DFT results

Calculations on Cd3Mg2S4Se (space group Imm2) with SevenNet-l3i5 (machine-learned potential) yield a formation energy per atom of -0.83 eV atom⁻¹.
Calculations on Hf6CuTe2 (space group P-62m) with DFT-HSE06 yield a formation energy per atom of -0.42 eV atom⁻¹.